BSE on r2SCAN predicts that H2OF3 (P2) has a linear dichroism at the O 1s absorption edge of 10.608 Mb and a redshift of the first oxygen K-edge peak from the conduction band onset by the Bethe-Salpeter equation of 8.0 eV.
BSE on r2SCAN predicts that rhombohedral K2(NO3)I (#155) has a linear dichroism at the O 1s absorption edge of 7.186 Mb and a redshift of the first oxygen K-edge peak from the conduction band onset by the Bethe-Salpeter equation of 5.7 eV.
BSE on r2SCAN predicts that monoclinic K2(NO2)I (#8) has a linear dichroism at the O 1s absorption edge of 8.848 Mb and a redshift of the first oxygen K-edge peak from the conduction band onset by the Bethe-Salpeter equation of 6.2 eV.
BSE on r2SCAN gives Sn(OH)Cl (C2/m) a linear dichroism at the O 1s absorption edge of 3.467 Mb and a redshift of the first oxygen K-edge peak from the conduction band onset by the Bethe-Salpeter equation of 0.0 eV.